Calculated properties

## carbon in Fd-3m, substitutional platinum (PtC), charge -1, spin 3/2, about Td symmetry, nucleus: C with 4 C at 1.52 to 1.54 Å, 5.06 Å from the atom with the most spin, mean of 12 alike
DD-PBE0 on HSE06 geometries results
isotropic HFCC for ¹³C: 1.61 MHz
anisotropic ¹³C HFC A_aniso (A∥ = A_iso + 2A_aniso): 0.36 MHz
N↑ − N↓ in the atom's Voronoi cell: 0.006 electrons

## 4H-carborundum, pair made of a scandium dopant on a silicon site and a vanadium dopant on a silicon site, 4H polytype, charge +1, spin 1/2, on the quasi-cubic site of Si and the quasi-cubic site of Si, about C1 symmetry, nucleus: C with 4 Si at 1.88 to 1.90 Å, 2.81 Å from the atom with the most spin, the higher in isotropic coupling's size of 2 such
PBEsol on HSE06 geometries results
isotropic HFCC for ¹³C: 8.35 MHz
anisotropic ¹³C HFC A_aniso (A∥ = A_iso + 2A_aniso): 7.34 MHz
N↑ − N↓ in the atom's Voronoi cell: 0.068 electrons